Simulation summary

According to HSE06-D3(BJ) on r2SCAN+rVV10 geometries, a bilayer of α-In2Se3 (fourfold side down) on α-In2Se3 (fourfold side up) in AcBbA AbBcA stacking (vertical pressure Pz = 0.5 GPa, site labels in bottom-up order, uppercase anions) (remark: not checked against measurements; a layer's own planes slip at some shifts, so it may keep its form only by symmetry; sensitive to the layer spacing, which this method didn't relax) has an energy (enthalpy) relative to AcBbA BcCaB stacking of 176.98 meV per unit cell.